DFT results

Compound; Space group; System; Theory; Displacement of B from the lattice site [Å]
cubic AlAs; -; substitutional B on the Al site, charge-neutral; r2SCAN meta-GGA; 0.00
ZnInGaO4; R3m, no. 160; substitutional B on the Ga site, chemically ordered cell, net defect charge +2, B relaxes away from the substitutional site; r2SCAN meta-GGA; 0.51
beta-Si3N4; -; substitutional B on the N site, threefold-axis N (2c) replaced by B, charge-neutral, relaxed away from the ideal substitutional position; r2SCAN meta-GGA; 0.63
zinc-blende GaSb; F-43m, no. 216; substitutional B on the Sb site, in the q = -2 charge state; r2SCAN meta-GGA; 0.01